We ran PBEsol+DMFT on TiTaAl2 [Cmmm] and found that its largest screened d-shell local moment in the paramagnetic phase is 0.201 μ_B, its max. instantaneous d moment is 1.619 μ_B and its QP mass enhancement is 1.131.
We ran PBEsol+DMFT on TiAu5 [Cmmm] (at 5 GPa) and found that its largest screened d-shell local moment in the paramagnetic phase is 0.640 μ_B, its max. instantaneous d moment is 1.727 μ_B and its QP mass enhancement is 1.431.
We ran PBEsol+DMFT on Ba2LaRuO6 [P-1] (under 8 GPa) (remark: not the ground state) and found that its largest screened d-shell local moment in the paramagnetic phase is 2.353 μ_B and its max. instantaneous d moment is 2.669 μ_B.
When La2CrMoO8 [C2] (+1% [001] uniaxial strain) is calculated with PBEsol+DMFT, the largest screened d-shell local moment in the paramagnetic phase is 1.843 μ_B and the max. instantaneous d moment is 2.239 μ_B.
We ran PBEsol+DMFT on TiV3 [P4/nmm] and found that its largest screened d-shell local moment in the paramagnetic phase is 0.421 μ_B, its max. instantaneous d moment is 1.957 μ_B and its QP mass enhancement is 1.317.
We ran PBEsol+DMFT on Y3Co2Ga [P4/mmm] (-1.5% biaxial strain in the (001) plane) and found that its largest screened d-shell local moment in the paramagnetic phase is 0.570 μ_B, its max. instantaneous d moment is 1.524 μ_B and its QP mass enhancement is 2.119.
We ran PBEsol+DMFT on NiO2F2 [P-1] (-2.4% [010] uniaxial strain) and found that its largest screened d-shell local moment in the paramagnetic phase is 0.064 μ_B and its max. instantaneous d moment is 1.326 μ_B.
We ran PBEsol+DMFT on YRu2GeP [I4mm] and found that its largest screened d-shell local moment in the paramagnetic phase is 0.000 μ_B, its max. instantaneous d moment is 1.441 μ_B and its QP mass enhancement is 1.072.
When IrCo7 [Fm-3m] (lattice parameters set to IrRh7 values) is calculated with PBEsol+DMFT, the largest screened d-shell local moment in the paramagnetic phase is 1.839 μ_B and the max. instantaneous d moment is 1.966 μ_B.
We ran PBEsol+DMFT on TiMoSi [Ima2] and found that its largest screened d-shell local moment in the paramagnetic phase is 0.115 μ_B, its max. instantaneous d moment is 1.764 μ_B and its QP mass enhancement is 1.139.
We ran PBEsol+DMFT on Na2MoBr6 [R-3] (-3% [11-20] uniaxial strain) and found that its largest screened d-shell local moment in the paramagnetic phase is 1.926 μ_B and its max. instantaneous d moment is 2.364 μ_B.
When TaTiN [P-3m1] is calculated with PBEsol+DMFT, the largest screened d-shell local moment in the paramagnetic phase is 0.000 μ_B, the max. instantaneous d moment is 1.483 μ_B and the QP mass enhancement is 1.072.
When Fe7Co [Im-3m] is calculated with PBEsol+DMFT, the largest screened d-shell local moment in the paramagnetic phase is 2.064 μ_B and the max. instantaneous d moment is 2.486 μ_B.
When ordered VS1.5Se0.5 [Pm] is calculated with PBEsol+DMFT, the largest screened d-shell local moment in the paramagnetic phase is 0.493 μ_B, the max. instantaneous d moment is 1.822 μ_B and the QP mass enhancement is 1.501.
We ran PBEsol+DMFT on Ti3Sn [Pm-3n] and found that its largest screened d-shell local moment in the paramagnetic phase is 0.338 μ_B, its max. instantaneous d moment is 1.699 μ_B and its QP mass enhancement is 1.345.
When Co2FeSi [Fm-3m] is calculated with PBEsol+DMFT, the largest screened d-shell local moment in the paramagnetic phase is 2.519 μ_B and the max. instantaneous d moment is 2.724 μ_B.
We ran PBEsol+DMFT on MnFe2Pd3 [P4/mmm] (remark: not the ground state) and found that its largest screened d-shell local moment in the paramagnetic phase is 3.819 μ_B and its max. instantaneous d moment is 3.925 μ_B.
We ran PBEsol+DMFT on Mn4Al3Si [P4/mmm] (under biaxial strain of +0.75% in the (001) plane) and found that its largest screened d-shell local moment in the paramagnetic phase is 2.051 μ_B and its max. instantaneous d moment is 2.618 μ_B.
We ran PBEsol+DMFT on Lu3FeSb [P4/mmm] (lattice parameters set to La3FeSb values) and found that its largest screened d-shell local moment in the paramagnetic phase is 0.447 μ_B, its max. instantaneous d moment is 1.723 μ_B and its QP mass enhancement is 1.246.
When Ti3Mg2 [R-3m] (-1.6% biaxial strain in the (0001) plane) is calculated with PBEsol+DMFT, the largest screened d-shell local moment in the paramagnetic phase is 0.635 μ_B, the max. instantaneous d moment is 1.839 μ_B and the QP mass enhancement is 1.479.
When Ti2TaSi3 [Pmmm] is calculated with PBEsol+DMFT, the largest screened d-shell local moment in the paramagnetic phase is 0.116 μ_B, the max. instantaneous d moment is 1.608 μ_B and the QP mass enhancement is 1.100.
When Nb3SeS8 [C2/m] is calculated with PBEsol+DMFT, the largest screened d-shell local moment in the paramagnetic phase is 0.298 μ_B, the max. instantaneous d moment is 1.692 μ_B and the QP mass enhancement is 1.200.
When TaRhCo [P6_3/mmc] is calculated with PBEsol+DMFT, the largest screened d-shell local moment in the paramagnetic phase is 0.236 μ_B, the max. instantaneous d moment is 1.423 μ_B and the QP mass enhancement is 1.277.
We ran PBEsol+DMFT on SrTi2N3 [Immm] and found that its largest screened d-shell local moment in the paramagnetic phase is 0.096 μ_B, its max. instantaneous d moment is 1.383 μ_B and its QP mass enhancement is 1.145.
We ran PBEsol+DMFT on ScCdNi4 [F-43m] (-2% uniaxial strain along [001]) and found that its largest screened d-shell local moment in the paramagnetic phase is 0.108 μ_B, its max. instantaneous d moment is 0.991 μ_B and its QP mass enhancement is 1.556.
When HfRh4Zn2Al [P4/mmm] is calculated with PBEsol+DMFT, the largest screened d-shell local moment in the paramagnetic phase is 0.028 μ_B, the max. instantaneous d moment is 1.122 μ_B and the QP mass enhancement is 1.076.
When Ir4NiSi2 [R-3m] (under biaxial strain of +3% in the (0001) plane) is calculated with PBEsol+DMFT, the largest screened d-shell local moment in the paramagnetic phase is 0.234 μ_B, the max. instantaneous d moment is 1.049 μ_B and the QP mass enhancement is 1.270.
When KRhTe2 [P-3m1] is calculated with PBEsol+DMFT, the largest screened d-shell local moment in the paramagnetic phase is 0.000 μ_B and the max. instantaneous d moment is 1.127 μ_B.
When Ti2CrMo3 [R-3m] is calculated with PBEsol+DMFT, the largest screened d-shell local moment in the paramagnetic phase is 0.191 μ_B, the max. instantaneous d moment is 2.008 μ_B and the QP mass enhancement is 1.172.
When TiMoPt6 [P4/mmm] is calculated with PBEsol+DMFT, the largest screened d-shell local moment in the paramagnetic phase is 0.856 μ_B, the max. instantaneous d moment is 1.975 μ_B and the QP mass enhancement is 1.341.
We ran PBEsol+DMFT on MgZr2Ti [P4/mmm] and found that its largest screened d-shell local moment in the paramagnetic phase is 0.083 μ_B, its max. instantaneous d moment is 1.626 μ_B and its QP mass enhancement is 1.033.
When V3N [P6_322] is calculated with PBEsol+DMFT, the largest screened d-shell local moment in the paramagnetic phase is 0.249 μ_B, the max. instantaneous d moment is 1.856 μ_B and the QP mass enhancement is 1.336.